* YURh4B4C2 [Cmmm]: PET-OMat-S (machine-learned potential) shear modulus (Hill average) 52.07 GPa, Young's modulus (Hill average) 144.1 GPa, highest zone-centre vibration of the computed cell 1267 cm⁻¹, energy of mixing from URh2B2C and YRh2B2C in the I4/mmm structure -4.356 meV/atom, Poisson's ratio (Hill average) 0.383, longitudinal speed of sound in a polycrystal 5.514 km/s
* InGa2AlN2P2 [P1]: DFT-LDA density of states within about 0.4 eV of the Fermi level 0.066 states/eV per atom
* monoclinic Hf2TiPd4As4 [Pm, #6], point defect Te_As (next to 2 Hf, 4 Pd and 1 Ti), 1 in 16: r²SCAN+SOC (remark: doubtful: it includes the strain energy of another functional's geometry) substitution energy 0.46 eV
* Nb2Al3 [C2/m]: DFT (PBEsol) volume 16.4 Å³/atom